DFT results

Calculations on S on the Te site in α-As₂Te₃ (C2/m, monoclinic) (4i Wyckoff site, 3 As neighbours, mean distance 2.82 Å) with DD-RSH-CAM yield a distance from the S atom to its nearest neighbour, As (charge 0) of 2.19 Å and a displacement of the S atom from the lattice site (charge 0) of 0.42 Å.